In-Ga-O in the amorphous phase (In:Ga at. ratio 1:5), O atom (bonded to 1 In and 2 Ga; 3.19 Å from the defect) at an O vacancy holding one H (charge +1; as H on metal; the missing O was bonded to 1 In and 2 Ga; nearest metals Ga at 1.8 Å, In at 2.2 Å, Ga at 2.3 Å, Ga at 3.4 Å and Ga at 3.7 Å) by DFT-r2SCAN (remark: such values missed their lab check; a learned potential made the glass) => C_Q(¹⁷O) 3.38 MHz, EFG asymmetry parameter η 0.46
Ga6La [P4/nbm], r2SCAN structure by DFT-r2SCAN => Sharvin conductance per unit area through the (001) plane 0.171 ×10¹⁵ S/m², Sharvin conductance per unit area through the (100) plane 0.277 ×10¹⁵ S/m², Sharvin conductance per unit area through the (110) plane 0.308 ×10¹⁵ S/m², Sharvin conductance per unit area through the (101) plane 0.250 ×10¹⁵ S/m², Sharvin conductance per unit area through the (111) plane 0.281 ×10¹⁵ S/m²
Si–N bond cleavage in the silicon nitride cluster model Si(NHSiH3)2F-NHSiH3 by F⁻ with NH4⁺ in aqueous solution, 3 further explicit waters, etchant at 1 mol/L, its parts already together, associative path by PBE0-D3(BJ)/SMD//B3LYP-D4 (remark: this method missed its lab check) => relative Gibbs energy of the post-reaction complex (25 °C, separated reactants as zero) -16.4 kJ mol⁻¹
gas-phase reaction WF6 + Si(OH)(NH2)3 → W(OSi(NH2)3)F5 + HF, second reactant: a molecular model of a silanol on nitride; surface modeled: silicon nitride by transition-state theory with Eckart tunneling on r²SCAN-D4//ωB97X-D3(BJ) (remark: not checked against measurements) => log₁₀ of the rate coefficient in cm³ molecule⁻¹ s⁻¹ at 100 °C in the high-pressure limit -20.0, log₁₀ of the rate coefficient in cm³ molecule⁻¹ s⁻¹ at 200 °C in the high-pressure limit -19.0, log₁₀ of the rate coefficient in cm³ molecule⁻¹ s⁻¹ at 300 °C in the high-pressure limit -18.3, log₁₀ of the rate coefficient in cm³ molecule⁻¹ s⁻¹ at 400 °C in the high-pressure limit -17.8
4H-silicon carbide, Co substitutional on Si, on the hexagonal site of Si, net spin 1 μB at charge 0 and 2 μB at charge -1, in a metastable form at charge -1 by HISS => offset ΔQ of the potential energy curve minima for charge states 0 and -1 0.80 amu^½ Å, maximum atomic displacement between charge states 0 and -1 0.06 Å
amorphous In-Ga-Zn oxide (In:Ga:Zn = 3:1:2), O atom (bonded to 2 Ga and 1 Zn; 3.09 Å from the defect) at interstitial H (charge -1; as a hydroxyl; nearest metals In at 2.7 Å, In at 2.8 Å, In at 2.8 Å, Ga at 2.9 Å and Zn at 3.3 Å) by DFT-r2SCAN (remark: not checked against measurements; a learned potential made the glass; it may ionize in a larger cell; metals trap two of the electrons, and in HSE06 such forms are almost never as stable as charge +1; without the cell's charged background, about 0.2 eV higher per unit of positive charge; with the core hole its sign may differ) => ΔE_B(O 1s, initial state) with respect to the pristine-film O average -0.02 eV, initial-state O 1s core-level shift (CLS) from the same atom's binding energy in the pristine structure -0.14 eV
(111) surface of silicon with every outermost atom terminated by a single hydrogen atom, etch step (*Si)3SiCl + H2O(g) → (*Si)2SiCl(OH) + *SiH (H2O breaking the Si-Si back bond), 1.15 nm² cell by r²SCAN+rVV10 (remark: its k-points omit Γ, so the gap may be too wide) => computed band gap of the thin slab before the reaction step, including surface states 1.43 eV, computed band gap of the thin slab at the transition state, including surface states 1.35 eV, computed electronic band gap of the product-adsorbed thin slab, with surface states included 1.49 eV
gaseous Ru(C5Me5)2 by PBE0-D3(BJ) => shortest Ru-C bond length (center to ligand) 2.168 Å, longest Ru-C bond length, centre to ligand 2.171 Å, IAO net atomic charge on the central ruthenium atom 0.54 e, net Bader charge on the Ru center 0.59 e
AlMe2Cl adsorbed on bare tetragonal W2N(001), of the β-Mo2N type, coverage 0.68 per nm², intact by r²SCAN+rVV10 (remark: the surface is metastable, as it has a lower form) => adsorption-induced deformation energy of the surface 0.46 eV, E(adsorbate in adsorbed geometry) − E(relaxed free adsorbate) 4.39 eV, adsorbate-surface interaction energy E_int at the adsorbed geometry -8.06 eV, nonlocal correlation contribution to the adsorption energy (dispersion) -0.64 eV
SiF(ads) + H(ads) → HF(ads) + Si(ads) on Si-terminated tetragonal MoSi2(112) by harmonic transition-state theory on r²SCAN+rVV10//rev-vdW-DF2 (remark: the same calculation in rev-vdW-DF2 missed its lab check on barriers) => log10 of the reverse rate constant in s⁻¹ at 300 °C, per site at unit coverages 5.5
beta-silicon nitride, Ge substitutional on Si complexed with a C substitutional on N, charge 0, spin 1/2, on the N site with 3 Si at a mean 1.73 Å, about Cs symmetry, nucleus: N with 3 Si at 1.74 to 1.75 Å, 2.84 Å from the atom with the most spin, mean of 2 alike by PBEsol on HSE06 geometries => isotropic ¹⁴N hfcc 6.21 MHz, axial part b of the ¹⁴N hyperfine interaction (A∥ = a_iso + 2b) 4.13 MHz, ¹⁴N quadrupole coupling constant e²qQ/h -1.66 MHz, spin density integrated over the atom's Voronoi cell 0.078 electrons
the aqueous cleavage of the Si-N bond of Si(OH)2-NH in the ring Si(OH)2NH(SiH2NH)2 (a cluster model of silicon nitride) by HF, 3 further explicit waters, etchant at 1 mol/L, associative path by LC-ωPBE-D3(BJ)/SMD//B3LYP-D4 (remark: this method missed its lab check) => reactant-complex free energy at 25 °C, referenced to the free reactants 25.5 kJ mol⁻¹, Gibbs free energy of the first transition state (Si-F bond formation) relative to the separated reactants at 25 °C 41.4 kJ mol⁻¹, ΔG(INT) vs. separated reactants (adduct, 25 °C) -8.1 kJ mol⁻¹, G(TS2) − G(separated reactants) for the Si–N bond-breaking step at 25 °C 0.8 kJ mol⁻¹, relative Gibbs energy of the post-reaction complex (25 °C, separated reactants as zero) -36.4 kJ mol⁻¹